HSE06 gives Ga2NaKBr8 (R-3, no. 148) a computed minimum direct energy gap of 4.76 eV, a bandgap calculated with spin–orbit coupling (SOC) of 4.60 eV and a computed Eg^dir (with SOC) of 4.60 eV.

HSE06 predicts that C6H10Ba2O12S2 (P2_1/m, no. 11) has a computed minimum direct energy gap of 4.81 eV and a bandgap calculated with spin–orbit coupling (SOC) of 4.77 eV.

r2SCAN predicts that NbHfBiO6 (P4_2nm, no. 102) has a computed minimum direct energy gap of 2.68 eV and a bandgap calculated with spin–orbit coupling (SOC) of 2.54 eV.

HSE06 predicts that Np2BrF6 (C2/m) has a computed minimum direct energy gap of 0.33 eV.